Calculated properties

Hf2SnSiO8 in I-4m2, no. 119
functional: DFT (PBEsol)
C44: 53.29 GPa
ν (Hill average): 0.352
longitudinal sound velocity v_l (polycrystalline): 6.387 km s⁻¹
polycrystalline transverse sound velocity: 3.051 km s⁻¹
Debye temperature from elastic constants: 447.2 K

Sr2ScNbO6 in Amm2
functional: DFT (PBE)
remark: doubtful: it includes the strain energy of another functional's geometry
ΔE_f: -3.04 eV per atom

magnesite (magnesium carbonate), +3% biaxial strain in the (11-20) plane, other dimensions held
functional: DFT (PBE)
calculated electronic band gap: 4.85 eV

PbSrNb2O6 in P4/mmm, no. 123, +2.4% biaxial strain in the (001) plane
functional: PET-OMAD-S (machine-learned potential)
strain energy per atom: 17.28 meV atom⁻¹
mean in-plane stress σ_∥ (positive = tensile): 8.478 GPa